{"formula": "C14H17ClN2", "sg": "P-1", "xc": "r2SCAN+rVV10", "mean Bader basin volume (C) [Å³]": 10.6, "mean Bader basin volume (H) [Å³]": 5.7, "mean Bader basin volume (N) [Å³]": 11.4, "mean Bader basin volume (Cl) [Å³]": 33.7}
{"formula": "Na3CaEu2BiSb2", "sg": "Amm2", "xc": "r2SCAN+rVV10", "mean Bader basin volume (Na) [Å³]": 10.0, "mean Bader basin volume (Ca) [Å³]": 17.3, "mean Bader basin volume (Eu) [Å³]": 25.3, "mean Bader basin volume (Bi) [Å³]": 61.5, "mean Bader basin volume (Sb) [Å³]": 55.2}
{"formula": "Mg3Ga4Al", "sg": "Pmma", "xc": "r²SCAN", "mean Bader basin volume (Mg) [Å³]": 6.6, "mean Bader basin volume (Ga) [Å³]": 26.9, "mean Bader basin volume (Al) [Å³]": 17.4}
{"formula": "TiSbS4", "sg": "C2/m", "xc": "r2SCAN+rVV10", "mean Bader basin volume (Ti) [Å³]": 9.0, "mean Bader basin volume (Sb) [Å³]": 16.1, "mean Bader basin volume (S) [Å³]": 26.3}
{"formula": "TiCrAs", "sg": "Pnma", "xc": "r²SCAN", "mean Bader basin volume (Ti) [Å³]": 11.2, "mean Bader basin volume (Cr) [Å³]": 12.5, "mean Bader basin volume (As) [Å³]": 21.1}
{"formula": "Cs3TiS3", "sg": "P21/c", "xc": "r2SCAN+rVV10", "mean Bader basin volume (Cs) [Å³]": 38.0, "mean Bader basin volume (Ti) [Å³]": 11.3, "mean Bader basin volume (S) [Å³]": 37.3}
{"formula": "LaYAu", "sg": "Amm2", "xc": "r²SCAN", "mean Bader basin volume (La) [Å³]": 27.1, "mean Bader basin volume (Y) [Å³]": 20.3, "mean Bader basin volume (Au) [Å³]": 39.6}
{"formula": "GeTeSe", "sg": "C2/m", "xc": "r2SCAN+rVV10", "mean Bader basin volume (Ge) [Å³]": 17.7, "mean Bader basin volume (Te) [Å³]": 36.1, "mean Bader basin volume (Se) [Å³]": 33.1}
{"formula": "γ-CaP2O6", "sg": "Cc", "xc": "r²SCAN", "mean Bader basin volume (Ca) [Å³]": 12.4, "mean Bader basin volume (P) [Å³]": 2.9, "mean Bader basin volume (O) [Å³]": 16.3}
{"formula": "VCr", "sg": "Pm-3m", "xc": "r²SCAN", "mean Bader basin volume (V) [Å³]": 11.5, "mean Bader basin volume (Cr) [Å³]": 14.0}
{"formula": "Sb2Te3", "sg": "C2/m", "xc": "r2SCAN+rVV10", "mean Bader basin volume (Sb) [Å³]": 26.4, "mean Bader basin volume (Te) [Å³]": 37.9}
{"formula": "La2Pd3PtGa2", "sg": "P3m1", "xc": "r²SCAN", "mean Bader basin volume (La) [Å³]": 21.7, "mean Bader basin volume (Pd) [Å³]": 21.2, "mean Bader basin volume (Pt) [Å³]": 24.4, "mean Bader basin volume (Ga) [Å³]": 16.7}